1. SiO₂/4H-SiC(112̄0), O atom (bonded to 1 C at 1.45 Å and 1 Si at 1.67 Å with an angle of 118°; 2.2 Å from the defect's centre; 0.5 Å into the amorphous SiO2 from the interface) at an O vacancy (charge +1; spin moment 1 μB; 0.6 Å into the amorphous SiO2 from the interface) in a stack: HSE06 hybrid DFT (remark: one small model of the interface) oxygen partial atomic charge (IAO scheme, ground state) -0.58 e
2. titanium disilicide (TiSi₂) [Cmcm], silver diffusion via vacancies, on the Si site, paired with a V_Si, axes a < c < b: PBEsol on r2SCAN geometries (remark: not checked against measurements; activation energies built on it missed their lab check) diffusion barrier along [100] 0.72 eV, upper limit of the migration energy within the (010) plane 0.72 eV, upper bound on the barrier to 3D long-range migration, Em 2.22 eV, highest saddle-point energy for solute jumps, relative to the most stable solute–vacancy pair 0.72 eV
3. free-standing (001) slab of antipolar orthorhombic (Pbca) ZrO₂ with 5 cation layers, Miller indices referred to a 10.1 × 5.3 × 5.1 Å cell, clean surface: r2SCAN+rVV10 (remark: not checked against measurements; it may have no barrier to the lower form; only metastable) surface formation energy (mean of both faces) 2.02 J m⁻², energy measured from that of the bulk P21/c monoclinic structure 690.6 meV per cation, ΔE above the lowest-energy configuration found for the same film 77 meV per cation, abs(E_vac(top face) − E_vac(bottom face)) 0.00 eV
4. amorphous oxide of Ga and Zn in the atomic ratio 5:1, O atom (bonded to 3 Ga; 3.63 Å from the defect) at interstitial H (charge +1; as a hydroxyl; nearest metals Ga at 2.3 Å, Ga at 2.4 Å, Ga at 2.7 Å, Ga at 2.9 Å and Ga at 3.0 Å): r2SCAN meta-GGA (remark: such values missed their lab check; a learned potential made the glass) nuclear quadrupole coupling constant C_Q of ¹⁷O 6.66 MHz, asymmetry ηQ of the quadrupole coupling tensor 0.44
5. β-PbF2(111), reaction Pb(Me2amd)* + F* → Pb vacancy + PbF(Me2amd)(g) (Me2amd = N,N'-dimethylacetamidinate) at a top Pb atom (originally bonded to 7 F), 1.35 nm² cell: rev-vdW-DF2//r2SCAN+rVV10 (remark: not checked against measurements; may include a rearrangement of the surface; the vacancy's form may be peculiar to r2SCAN+rVV10) energy cost of releasing the etch product from the surface into the gas phase 2.18 eV
6. polar orthorhombic hafnium oxide [Pca2₁], substitutional titanium on the hafnium site paired with substitutional zirconium on the hafnium site (TiHf–ZrHf), charge -2, spin 1, about C1 symmetry, nucleus: Zr with 7 O at 2.03 to 2.35 Å, part of the defect, 3.67 Å from the atom with the most spin: HSE06 hybrid DFT (remark: hardly checked against measurements for such a metal; the isotropic part is numerically unsure by about 3 MHz; the electron may be partly the host's own; the isotropic part lacks core polarization) ⁹¹Zr isotropic hyperfine coupling constant 1.29 MHz
7. reaction CH3OH* → CH3* + OH* on Ir(211) precovered with 1.6 hfac per nm², 1.82 nm² cell, hfac: hexafluoroacetylacetonate: optB88-vdW//rev-vdW-DF2 (remark: the same calculation in rev-vdW-DF2 missed its lab check on clean surfaces' barriers; any barrier to entering the layer is left out) energy of the activated complex relative to the reactant in the gas phase 0.11 eV
8. single Pt atom adsorbed at a close-packed step of Rh(100): transition-state theory on r2SCAN+rVV10 with PBEsol's prefactor (remark: this method missed its lab check on barriers; the program warned about an electronic state; the slab's magnetism may be an artefact) Γ_hop per path for step descent at 25 °C 4.1e-10 s⁻¹, Γ_hop per path for step descent at 100 °C 9.6e-06 s⁻¹, Γ_hop per path for step descent at 250 °C 0.92 s⁻¹, Γ_hop per path for step descent at 400 °C 530 s⁻¹
9. Al(C₂H₅)₂* + RuCl₂(CO)₃* → Al(C₂H₅)₂Cl* + RuCl(CO)₃* step on the (110) surface of RuAl with mixed Al/Ru termination: RPBE//rev-vdW-DF2 (remark: a much lower path may exist; only an estimate, as no saddle converged) ΔE‡ from the separately adsorbed reactants 1.37 eV
10. amorphous In-Ga-Zn-O (In:Ga:Zn = 1:1:2), O atom (bonded to 2 In and 1 Ga at 1.85 to 2.11 Å), quenched structure 7, no defects: LAK on r2SCAN geometries (remark: such values missed their lab check; a learned potential made the glass) nuclear quadrupole coupling constant C_Q of ¹⁷O 4.84 MHz
11. zinc-blende BP [F-43m], Ba on B's site: r2SCAN meta-GGA (remark: this charge state isn't settled) Ba–P nearest-neighbour bond length for charge +2 2.53 Å, off-center distance of the Ba dopant, charge state +2 0.55 Å
12. (101) surface of α-cristobalite SiO₂ with 4.9 NH₂ groups per nm², band of the N-H stretch of weakly hydrogen-bonded NH2 bonded to Hf and Si (the lower in wavenumber of 2 such; one mode per cell) at the reacting site after the step N-H* + Hf(NEtMe)4 → N-Hf(NEtMe)3* + HNEtMe, in-plane cell area of 1.6 nm²: r2SCAN+rVV10 (remark: such values missed their lab check in r2SCAN+rVV10; one of several forms of this termination; the product may have lower forms) ν̃_harm 3314 cm^-1, harmonic band position after H → D exchange 2407 cm^-1